DFT results

Within optB86b-vdW on r2SCAN geometries, Si diffusion by exchange with a vacancy in HfN (Fm-3m) (Hf-site substitutional–vacancy pair, vacancy also on the Hf site) (remark: the same calculation in r2SCAN missed its lab check) is found to have an activation energy of diffusion at a fixed vacancy concentration of 3.92 eV.

P42/nmc tetragonal ZrO₂, Mg on 6.25% of cation sites, compensating O vacancies on 3.12% of O sites (in-plane lattice fixed to the polar phase's (001) plane at 0% biaxial strain, most stable orientation of this phase, one Zr₃₀Mg₂O₆₂ special quasirandom structure) was studied in r2SCAN+rVV10 (remark: the tetragonal cell is distorted, and is tetragonal only on average), where its mean Bader charge of Mg equals 1.77 e, its mean Bader charge of Zr equals 2.69 e and its mean Bader charge of O equals -1.36 e.

SiH₂F₂* → SiH₂F* + F* on W(110) was studied in r2SCAN+rVV10//rev-vdW-DF2 (remark: not checked against measurements), where its reaction energy (each species adsorbed separately) equals 0.12 eV.

Within harmonic transition-state theory on RPBE//rev-vdW-DF2, the reaction MoCp(CO)(NO)* → MoCp(CO)* + NO* on Mo(110) (remark: an earlier saddle may be higher) is found to have a log10 of the forward rate constant in s⁻¹ (200 °C) of 4.4, a log10 of the forward rate constant in s⁻¹ (300 °C) of 5.9 and a log10 of the forward rate constant in s⁻¹ (400 °C) of 7.0.

Within r2SCAN+rVV10, rocksalt-structured MgO ((001) film, -1% epitaxial strain, I4/mmm structure) (remark: not checked against measurements) is found to have a strain energy relative to the stress-free cell of 4.3 meV per formula unit and a mean in-plane stress (positive if tensile) of -3.9 GPa.

Within r2SCAN ΔSCF on r2SCAN+rVV10 geometries, a surface Ru atom (bonded to H, 6 Al and 4 Ru, and to C of the adsorbate; 0.1 Å above the adsorbate-free surface's top heavy atom; one of 2 alike) beside intact adsorbed Sn(NMe2)4 on pristine RuAl (110) facet (1.00 nm⁻² coverage) (remark: its lab check passed, but had no case like this; partly dissociated, with a bond stretched by over 18%; its calibration, in a metal, may not carry over; at best metastable, as a reacted form is lower) is found to have a core-level Ru 3d5/2 binding energy (from the Fermi level, calibrated to one measured line) of 278.71 eV.

an N-Si2Ga dangling bond near the polar GaN/Si₃N₄ interfaces (1.1 Å into the amorphous Si3N4 from interface 1, the Ga face, (0001), of GaN against Si3N4, total charge 0, reaction: N• + H2 → N-H + H) was studied in r2SCAN + transition-state theory with a kT/h prefactor (remark: one path at one site in one model; the released atom ends up bonded, not free; the products have a lower arrangement; not checked against measurements), where its log10 of the zero-point-corrected reverse rate per second (at 125 °C) equals -0.9 and its log10 of the zero-point-corrected reverse rate per second (at 400 °C) equals 5.0.

Ruddlesden-Popper-type Sr₄Ti₃O₁₀ ((001) film at 0% biaxial strain, space group Cmce, the ideal Ruddlesden-Popper cell's axes a ≤ b, single domain at 0 K and fixed strain) was studied in r2SCAN+rVV10 with PBEsol's Born charges and ε∞ (remark: this method missed its lab check; its symmetry isn't settled), where its mean static permittivity equals 185, its static permittivity normal to the film equals 37.8, its static permittivity along a equals 259, its static permittivity along b equals 259 and its static permittivity along c equals 37.8.

Within PBEsol, Pd5TlSe (P4/mmm) (r2SCAN structure) is found to have a ballistic conductance per area (across the (001) plane) of 0.382 ×10¹⁵ S/m², a ballistic conductance per area (across the (100) plane) of 0.371 ×10¹⁵ S/m², a ballistic conductance per area (across the (110) plane) of 0.410 ×10¹⁵ S/m², a ballistic conductance per area (across the (101) plane) of 0.392 ×10¹⁵ S/m² and a ballistic conductance per area (across the (111) plane) of 0.404 ×10¹⁵ S/m².

Within transition-state theory on HSE06-D3(BJ)//r2SCAN+rVV10, the reaction OH* + BuNH2 → C4H10N* + H2O (BuNH2 = butylamine) on amorphous HfO₂ with 6.7 OH/nm² (supercell area 1.19 nm², p_gas = 10 Pa) (remark: r2SCAN+rVV10 missed its lab check on sticking probabilities; one patch of a glass that a learned potential made) is found to have a log10 of the net rate per site in s⁻¹, ignoring competing reactions (150 °C) of -4.6, a log10 of the net rate per site in s⁻¹, ignoring competing reactions (250 °C) of -0.7, a log10 of the net rate per site in s⁻¹, ignoring competing reactions (350 °C) of 0.2 and a log10 of the net rate per site in s⁻¹, ignoring competing reactions (450 °C) of 0.4.

Si at a subsurface interstitial site of Al-terminated Al₃Ta(110) (1.4 Si/nm², most stable site at a depth of 2.15–5 Å) was studied in rev-vdW-DF2 (remark: metastable, as a structure with a displaced host atom lies over 1 eV lower), where its height of Si above the clean surface's top atoms equals -3.88 Å, its distance from Si to the nearest Al equals 2.31 Å, its distance from Si to the nearest Ta equals 2.73 Å and its Bader charge of Si equals -2.71 e.

A C atom (in C6H16HfN2; bonded to 3 H and C; one of 2 alike) of the adsorbed product of the step O-H* + O-Hf(NEtMe)3* → (O)2Hf(NEtMe)2* + HNEtMe (earlier: Hf(NEtMe)4 binds at O-H and loses NEtMe as HNEtMe) on hydroxylated α-Al2O3(0001), with 15.3 bridging OH per nm² (coverage 0.73 per nm²) was studied in HSE06 ΔSCF on r2SCAN+rVV10 geometries (remark: its lab check passed, but had no case like this; the product may have lower forms), where its core-level C 1s binding energy (from the vacuum level of the adsorbate-free surface, calibrated to one measured line) equals 288.92 eV.

The reaction H2O(g) → OH* + H* (dissociative adsorption) at the two atoms of one dimer (bare Ge and bare Ge) on 2×1-reconstructed clean Ge(001) (slab model with a 2.56 nm² lateral cell) was studied in transition-state theory on RPBE//r2SCAN+rVV10 (remark: r2SCAN+rVV10 missed its lab check on barriers), where its log10 of the rate of crossing the barrier in s⁻¹ (from the gas at 1 Torr, per free site, 300 °C) equals -3.7, its log10 of the rate of crossing the barrier in s⁻¹ (from the gas at 1 Torr, per free site, 400 °C) equals -2.8 and its log10 of the rate of crossing the barrier in s⁻¹ (from the gas at 1 Torr, per free site, 500 °C) equals -2.1.

Ni(CH3CH(CH3)NC(CH3)NC(CH3)CH3)(iPr-amd) adsorbed on Al/Ni-terminated NiAl(110) (iPr-amd: N,N'-diisopropylacetamidinate) was studied in rev-vdW-DF2 (remark: some starts fell apart, so it may be short-lived), where its Ni-N bond length within the adsorbate equals 1.93 Å and its longest C-N bond length within the adsorbate equals 1.53 Å.

Within r2SCAN ΔSCF on r2SCAN+rVV10 geometries, an N atom (bonded to 2 C and Sn; one of 3 alike) of intact adsorbed Sn(NMe2)4 on NH₂/NH-terminated a-Si₃N₄ (4.3 NH₂ nm⁻², 4.3 NH nm⁻²) (0.86 nm⁻² coverage) (remark: its lab check passed, but had no case like this; one small patch, and a learned potential made the glass; the surface is metastable, as it has a lower form; partly dissociated, with a bond stretched by over 18%; a bond of the surface opens) is found to have a core-level N 1s binding energy (from the vacuum level of the adsorbate-free surface, calibrated to one measured line) of 402.44 eV, a core-level N 1s binding-energy shift (relative to the substrate's own line) of 1.42 eV, an initial-state part of the N 1s shift (relative to the substrate's own line) of 1.35 eV and a final-state (screening) part of the N 1s shift (relative to the substrate's own line) of 0.07 eV.

Within r²SCAN, polar orthorhombic HfO₂ (space group 29) with a cation-site Ti fraction of 6.25% (0 GPa, one Hf₃₀Ti₂O₆₄ quasirandom supercell, spatially uniform +P to −P switching, tetragonal pathway) (remark: not checked against measurements) is found to have a switching barrier of 73.4 meV per formula unit, an energy of the reversed state relative to the start, with the dopants left in place of 2.1 meV per formula unit and a spontaneous polarization (half the charge switched along c) of 51.5 μC/cm².

Within scalar-relativistic CCSD(T), an isolated Cs⁰–Hg⁰ atom pair (collision treated classically, repulsive wall only, lowest state found, as a function of relative translational energy) (remark: not checked against measurements) is found to have a momentum-transfer cross section (at 100 eV) of 6.18 Å², a momentum-transfer cross section (at 300 eV) of 4.02 Å², a momentum-transfer cross section (at 1000 eV) of 2.35 Å² and a momentum-transfer cross section (at 3000 eV) of 1.31 Å².

Within r2SCAN+rVV10, a shorted capacitor of wurtzite Al0.67Sc0.33N (0001) between Pt(111) electrodes (8 cation planes thick, ordered alloy with zigzag chains of the rarer cation, fcc Pt strained to fit the film, abrupt single-domain model, with 1/3 N added for each outermost cation at its top interface, polarized away from the top interface) (remark: not checked against measurements) is found to have a shift of the top interface's electron barrier from the stoichiometric interface's of 0.40 eV.

A Ga atom (bonded to 5 O at 1.88 to 2.07 Å) in amorphous oxide of In and Ga in the atomic ratio 1:1 (quenched sample no. 1, free of defects) was studied in HSE06 on r2SCAN geometries (remark: such values missed their lab check; a learned potential made the glass), where its quadrupole coupling C_Q of ⁷¹Ga equals 16.7 MHz.

Within PBEsol ΔSCF on r2SCAN geometries, an interstitial F atom paired with an interstitial F atom in Si-I (charge 0, atom: Si with 2 F at 1.74 to 2.13 Å and 3 Si at 2.32 to 2.36 Å, 1.7 Å from the defect) (remark: such values missed their lab check; one k-point can split like atoms by about 0.3 eV; the frozen core may make Si's shifts 10 to 20% too large) is found to have a core-level Si 2p binding-energy shift (relative to the perfect crystal) of 1.11 eV.

An In atom (bonded to 5 O; 3.36 Å from the defect) at an O vacancy holding one H (charge -1; as H on metal; the missing O was bonded to 2 In and 2 Zn; nearest metals Zn at 1.8 Å, In at 2.1 Å, Zn at 2.1 Å, In at 2.4 Å and Ga at 3.3 Å) in InGaZnO₄ quenched into the amorphous state at 270 K ps⁻¹ was studied in r²SCAN (remark: not checked against measurements; a learned potential made the glass; it may ionize in a larger cell; metals trap two of the electrons, and in HSE06 such forms are almost never as stable as charge +1; without the cell's charged background, about 0.2 eV higher per unit of positive charge; with the core hole its sign may differ), where its initial-state In 1s binding-energy shift (relative to its element's mean in the defect-free film) equals -0.04 eV and its initial-state In 1s binding-energy shift (relative to the same atom without the defect) equals -0.05 eV.

Within binary-encounter-Bethe (BEB) theory on Hartree-Fock orbitals with an ωB97M-V threshold, gaseous InCl2(Me-amd) (name: dichloro(N,N'-dimethylacetamidinato)indium) (remark: not checked against measurements) is found to have a peak total electron-impact ionization cross section of 22.9 Å² and an electron energy at the peak of the ionization cross section of 78 eV.

Within r²SCAN, an O atom (bonded to 3 Ga; 2.57 Å from the defect) at an O vacancy holding two H (charge 0; as two H on metals; the missing O was bonded to 2 Ga and 1 Zn; nearest metals Ga at 1.9 Å, Ga at 2.0 Å, Zn at 2.2 Å, Ga at 3.1 Å and Ga at 3.2 Å) in amorphous mixed oxide of indium, gallium and zinc in the atomic proportions 1:3:2 (remark: such values missed their lab check; a learned potential made the glass) is found to have a quadrupole coupling C_Q of ¹⁷O of 5.45 MHz and a field-gradient asymmetry η of 0.51.

an adatom of Co on free-standing monolayer 2H-MoSe2 was studied in HSE06 (remark: such values missed their lab check), where its transition level above valence band (+1/0) equals 1.23 eV, its transition level below conduction band (+1/0) equals 0.75 eV and its transition level relative to the vacuum level (+1/0) equals -4.49 eV.